Calculated properties

one Si atom on free-standing monolayer 1H-MoS2 with two S vacancies, one in each face and as close as they can be, at the transition state for passing through by r²SCAN+rVV10 (remark: bonds of the sheet break open) => net spin moment 4 μB
ferroelectric LiNbO3 [R3c], Zr on Nb's site by r2SCAN (remark: this charge state isn't settled) => Bader charge of the Zr atom (defect charge +3) 2.64 e
HfZrO4 [Pc, monoclinic], Vac_O–Sc_Hf, at an O site coordinated by 2 Hf and 2 Zr (mean distance 2.19 Å), magnetic moment 1 μB in charge state 0 and 0 μB in charge state -1, metastable configuration in charge state 0 by HSE06 (remark: such values missed their lab check) => relaxation energy (charge 0, from the geometry of charge -1) 0.94 eV, Huang Rhys factor (charge 0, from the geometry of charge -1) 25, effective phonon energy (charge 0, along the 0/-1 configuration coordinate) 31 meV, relaxation energy (charge -1, from the geometry of charge 0) 0.90 eV, Huang Rhys factor (charge -1, from the geometry of charge 0) 24, effective phonon energy (charge -1, along the 0/-1 configuration coordinate) 31 meV
Pt at the coincidence interface of Mo(110) with bcc Ta(110), substituting on the most compressed Mo site, one solute atom per 0.63 nm², matched at 9:8 surface cells, rotated by 19.5°, Ta strained by 1.1% and 1.1% by r2SCAN (remark: not checked against measurements; an idealized interface, with no sites tried inside the Ta; an atom of the conductor has entered the other material) => segregation energy from a substitutional site in bulk Mo (negative if bound) 0.22 eV
reaction Ru(C2H5)Cp(CO)2* → Ru(CH3CH)Cp(CO)2* + H* on Ru(10-15) precovered with 8.9 O per nm², 1.69 nm² of surface per periodic cell by optB88-vdW//rev-vdW-DF2 (remark: the same calculation in rev-vdW-DF2 missed its lab check on clean surfaces' barriers; the layer has a lower arrangement that the search missed; the layer rearranges into a higher form than its reference, and a lower one may exist; the search may have missed a lower arrangement of the layer; any barrier to entering the layer is left out) => energy of the transition state relative to the gas-phase reactant -1.16 eV
diamond cubic Si [Fd-3m], Pt on Si's site next to interstitial C, net spin 1 μB at charge +1 and 0 μB at charge 0, in a metastable form at charge 0 by HSE06 (remark: the same atoms are lower as another defect) => transition level above valence band (+1/0) 0.41 eV, transition level below conduction band (+1/0) 0.73 eV
amorphous phase of In-Ga-Zn-O with 1:3:6 cation stoichiometry, O atom (of a hydroxyl; neighbours Ga at 1.89 Å (which has 4 O), Zn at 2.10 Å (5 O), Zn at 2.21 Å (4 O); H at 0.977 Å; 0.98 Å from the defect) at interstitial H (charge +1; as a hydroxyl; nearest metals Zn at 2.3 Å, Ga at 2.5 Å, Ga at 2.6 Å, Zn at 2.7 Å and Ga at 3.1 Å), broadening width 1 eV, energies corrected to reproduce the experimental peak in ZnO by LAK with a full core hole on r²SCAN geometries (remark: such values missed their lab check; a learned potential made the glass) => onset of the O K-edge absorption (where the cross-section reaches 0.25 Mb) 534.23 eV, centroid of the O K-edge absorption (over 528 to 548 eV) 539.44 eV, peak energy of the O K-edge absorption (the only peak) 537.2 eV
Cu(111)/double-layer graphene coincidence interface containing Ni, 0.66 nm² per solute atom, 12:13 coincidence of surface unit cells, 16.1° in-plane rotation, strain in graphene of -1.5% and -1.5% by rev-vdW-DF2 (remark: not checked against measurements; an idealized interface, with no sites tried inside the graphene) => segregation energy from a substitutional site in bulk Cu (negative if bound) (most stable site) 0.01 eV